Simulation summary

Formula & Space group & Case & Functional & Remark & Result & experiment \\
\hline
MgPbS2 & C2/m, monoclinic & - & r²SCANh & - & calculated band gap 1.89 eV & - \\
HfTi2S6 & C2/m, monoclinic & - & MACE-MPA-0+D3(BJ) (machine-learned potential) & - & volume per atom 19.8 Å³/atom & - \\
SrAlGaSe4 & Ama2, orthorhombic & - & SOGGA11 & - & conduction-band effective mass 0.68 m_0 & - \\
Mo3Ru & P4/mmm, tetragonal & - & HSE12s+SOC & - & volume per atom 14.9 Å³/atom & - \\
ordered In0.25Ga0.5Al0.25 & R-3m, rhombohedral & - & r²SCAN & - & near-Fermi-level density of states (DOS, window half-width ≈ 0.2 eV) 0.402 states/eV per atom; Fermi-surface average of v_F 12.13 10⁵ m/s; direction-averaged ω_p 10.44 eV; ħω_p,ab 10.46 eV; Drude plasma energy ħω_p along the c axis 10.39 eV; orientationally averaged ρλ figure of merit 6.511 10⁻¹⁶ Ω m² & - \\
Sc2AgGa3 & Pmm2, orthorhombic & - & PET-OMat-S (machine-learned potential) & - & lowest optical phonon frequency at Γ (imaginary shown as negative) 68.62 cm-1 & - \\
L12 Co3Pt & - & - & HSE & - & total magnetic moment per atom 1.62 μB/atom & - \\
Na3AgI3Br & Pm-3m & - & SevenNet-0 (machine-learned potential) & - & Hill shear modulus 8.07 GPa; VRH Young's modulus 21.27 GPa; second-order elastic constant C11 32.00 GPa; second-order elastic constant C12 13.20 GPa; second-order elastic constant C44 7.29 GPa; Poisson's ratio from the Hill-averaged bulk and shear moduli 0.318 & - \\
BeZn5Se6 & P3m1, trigonal & - & GGA-PBEsol & - & directionally averaged hole effective mass (harmonic mean) 0.304 m_0; Hill shear modulus 30.10 GPa; VRH Young's modulus 78.46 GPa; second-order elastic constant C11 107.0 GPa; second-order elastic constant C12 49.10 GPa & - \\
Sr2ZnAgP2 & P-6m2, hexagonal & - & DFT-LDA & doubtful: it includes the strain energy of another functional's geometry & formation energy -0.73 eV per atom & - \\
NaIF6 & R-3, rhombohedral & - & PET-MAD-S 1.6+D3(BJ) (machine-learned potential) & - & volume per atom 14.9 Å³/atom & - \\
Ruddlesden-Popper Ba2ZrO4 & I4/mmm & -4.5% biaxial strain in the (001) plane, other dimensions held & HSE & - & calculated minimum direct energy gap 4.953 eV; energy relative to the unstrained structure 71.45 meV atom⁻¹; mean in-plane stress σ_∥ (positive = tensile) -17.20 GPa & - \\
Mg3Ir2Ag & P4/mmm, tetragonal & - & HSE & - & near-Fermi-level density of states (DOS, window half-width ≈ 0.2 eV) 0.236 states/eV per atom & - \\
HfSi3CGe3 & Pmm2, orthorhombic & - & MACE-MPA-0 (machine-learned potential) & - & volume per atom 19.6 Å³/atom & - \\
SrPt3Cu2 & P6/mmm & - & PET-OMat-S (machine-learned potential) & - & second-order elastic constant C44 54.19 GPa; Poisson's ratio from the Hill-averaged bulk and shear moduli 0.301; speed of sound (longitudinal, polycrystalline) 4.059 km/s; shear sound speed (polycrystalline) 2.164 km/s; Debye temperature from elastic constants 275.7 K & - \\
MgScTiCSn & Pmmm, orthorhombic & - & HSE & - & calculated band gap 0.00 eV & - \\
TaPt5 & P2/m, monoclinic & - & WC & - & near-Fermi-level density of states (DOS, window half-width ≈ 0.4 eV) 0.722 states/eV per atom & - \\
titanium orthosilicate & I-4, tetragonal & -1.5% (001) biaxial strain & MACE-MPA-0 (machine-learned potential) & - & energy relative to the unstrained structure 0.666 meV atom⁻¹; mean in-plane stress σ_∥ (positive = tensile) -0.386 GPa & - \\
In2AlP2Sb & Cm & - & PET-OMat-S (machine-learned potential) & - & Debye temperature from elastic constants 278.8 K & - \\
gallium selenide & Pnnm, orthorhombic & - & r²SCAN+D4 & - & lowest optical phonon frequency at Γ (imaginary shown as negative) 51.87 cm-1; direction-averaged optical dielectric constant 7.560; zero-frequency electronic refractive index (directional average) 2.749 & GaSe (phase not stated): electronic permittivity = 7 (single crystal, optical dielectric constant), refractive index = 2.75 (single crystal, at 1547 nm) \\
MgInGaTe4 & I-4, tetragonal & - & PET-OMat-S (machine-learned potential) & - & formation energy -0.50 eV per atom & - \\
Sc3In2YN6 & P2/m, monoclinic & - & PET-OMAD-S (machine-learned potential) & - & formation energy -1.25 eV per atom & - \\
LiGeNO & Pmmn & - & r²SCAN & - & formation energy -1.12 eV per atom & - \\
Zn2SnS4 & I-4, tetragonal & - & HSE & - & Debye temperature from elastic constants 291.8 K & - \\